First-principles data

PBEsol ΔSCF on r2SCAN+rVV10 geometries gives a C atom (in C9H21O3Ti; bonded to H, O and 2 C; one of 3 alike) of the adsorbed product of the step O-H* + Ti(OiPr)4 → O-Ti(OiPr)3* + iPrOH on hydroxylated anatase TiO2(001), with 4.7 terminal OH per nm² (coverage 0.78 per nm²) (remark: not checked against measurements; the real surface's full reconstruction is left out; the product may have lower forms) a core-level C 1s binding-energy shift (relative to C bonded to H, O and 2 C in gaseous Ti(OiPr)4) of -0.48 eV.

HSE06 ΔSCF gives a C atom (bonded to 1 H at 1.09 Å, 1 C at 1.68 Å and 2 Si at 1.86 Å; 0.5 Å from the defect's centre; 0.1 Å into the amorphous SiO2 from the interface at the Si face (0001) of 4H-SiC) at a C dangling bond (backed by three Si, a C adatom over a second-layer C) with added H (charge +2; 0.5 Å into the amorphous SiO2 from the interface at the Si face (0001) of 4H-SiC) in a stack of model 2 of the polar SiO2/4H-SiC interfaces (remark: atoms' shifts narrowly missed their lab check; one small model of the interface; the defect has rebonded away from its first site; includes this model's interface dipole) an EB(C 1s) − ⟨EB⟩(C 1s inside defect-free 4H-SiC) of 2.80 eV.